With r2SCAN meta-GGA, we obtain for a neutral indium vacancy (next to 2 In and 4 Sb) in In6AsSb5 (P4mm) (24-atom cell, chemical potentials of the pure elements) (remark: doubtful: it includes the strain energy of another functional's geometry) an E_f of -0.1 eV.

Calculations on Cu substituting for Nb in C15 NbCr2 (Fd-3m) (1 in 8) with rev-vdW-DF2 (remark: doubtful: it includes the strain energy of another functional's geometry) yield a substitution energy E_sub of 1.0 eV.

Calculations on Mo substituting for Zr in Sc2ZrN3 (P-3m1) (1 in 4) with BEEF-vdW yield a substitution energy E_sub of 3.0 eV.

Calculations on the (11-20) surface of CsInVCl6 (P312) (9.8 Å film) with HISS (remark: not the ground state; doubtful: the result may owe much to the strain of another method's geometry) yield a largest local spin magnetic moment μ_spin of 2.581 μ_B.

With r2SCAN meta-GGA, we obtain for the (100) surface plane of SrIr2Ge2 (strontium iridium germanide) (I4/mmm) (8.4 Å thick film) an average nearest-neighbor distance of 2.553 Å, a distance between the top and bottom atomic planes of the slab of 6.993 Å and a smallest interatomic separation of 2.343 Å.

With r2SCAN meta-GGA, we obtain for a tungsten dopant on a molybdenum site (next to 1 Mo and 7 Ta) in Ta-Mo compound Ta4Mo3 (R3m) (site fraction 1/12) an a of 4.575 Å, a lattice constant c of 19.53 Å, an average distance from the dopant site to its 8 nearest neighbors of 2.787 Å and an atomic volume change ΔΩ/Ω0 of 0.083 %.

With HSE06 hybrid DFT, we obtain for a silicon dopant on a titanium site in rhombohedral barium titanium oxide (25% Si-doped) a calculated largest gap near EF of 4.606 eV and a calculated E_LUMO − E_HOMO of 4.606 eV. Experimentally, undoped BaTiO3 (tetragonal, P4mm) has a band gap of 3.3 eV.

With LDA (VWN), we obtain for a 2D sheet of mercury(II) bromide (P-3m1) (2-layer-thick film) a calculated minimum direct energy gap of 1.696 eV. Measurements on bulk HgBr2 (Cmc21) find a band gap of 3.6 eV.